We ran HSE06, harmonic on MgPd$_{3}$O$_{4}$ in Pm$\bar{3}$n (element: Mg) and found that its lowest zone-center optical phonon frequency (HSE06, imaginary shown as negative) is -261 cm⁻¹, its highest Γ-point phonon frequency without LO-TO splitting (HSE06) is 663 cm⁻¹, its HSE06 frequency of the lowest cell-doubling zone-boundary mode (imaginary modes shown as negative) is -212 cm⁻¹, its frequency of the most unstable phonon mode in HSE06 (negative, or 0 if all modes are stable) is -261 cm⁻¹ and its maximum phonon frequency (HSE06) is 682 cm⁻¹.